Computed values

Q: What does r2SCAN ΔSCF on r2SCAN+rVV10 geometries give for a C atom (in C4H10Ga; bonded to 2 H, C and Ga, and to Mo of the surface) of reacted GaEt3 (split into C4H10Ga (on Mo) and C2H5 (on Mo)) on adsorbate-free Mo(110) (adsorbed at an areal density of 0.89/nm²) (remark: not checked against measurements; other products may be lower)?
A: The core-level C 1s binding-energy shift (relative to C bonded to 2 H, C and Ga in gaseous GaEt3, after adding the adsorbate-free surface's work function) is -1.15 eV, the initial-state part of the C 1s shift (relative to C bonded to 2 H, C and Ga in gaseous GaEt3, after adding the adsorbate-free surface's work function) is 1.96 eV and the final-state (screening) part of the C 1s shift (relative to C bonded to 2 H, C and Ga in gaseous GaEt3, after adding the adsorbate-free surface's work function) is -3.11 eV.

Task: estimate the r2SCAN ΔSCF on r2SCAN+rVV10 geometries result for a C atom (in C4H10AlO; bonded to 3 H and C; one of 2 alike) of the adsorbed product of the step O-H* + AlMe2(OiPr) → O-AlMe(OiPr)* + CH4 on hydroxylated α-cristobalite SiO₂(101) (single silanols, 4.9 OH/nm²) (adsorbed at an areal density of 0.61/nm²) (remark: not checked against measurements; the product may have lower forms).
Answer: core-level C 1s binding-energy shift (relative to C bonded to 3 H and C in gaseous AlMe2(OiPr)) -0.42 eV, initial-state part of the C 1s shift (relative to C bonded to 3 H and C in gaseous AlMe2(OiPr)) 0.27 eV and final-state (screening) part of the C 1s shift (relative to C bonded to 3 H and C in gaseous AlMe2(OiPr)) -0.69 eV